{"compound": "hexagonal GST-124", "space_group": "R-3m", "method": "r2SCAN+rVV10", "remark": "doubtful: it includes the strain energy of another functional's geometry", "energy of formation [eV/atom]": 0.03, "measured": "formation enthalpy -79.14 kJ/mol (layered tetradymite-like, 298 K, silver-saturated, extrapolated from 455-505 K, EMF of galvanic cells)"}